DFT results

Crystal; System; Method; Remark; Result; experimental value
Heusler AlNi2Hf; -; DFT (PBEsol); -; "electron-phonon coupling strength λ 0.663; 300 K electron mean free path 3.034 nm"; -
1T-hafnium diselenide; -1% uniaxial strain along [0001]; r²SCAN+D3(BJ); doubtful: two programs disagree under rev-vdW-DF2; calculated band gap 0.8 eV; unstrained HfSe2 (P-3m1): band gap = 1.13 eV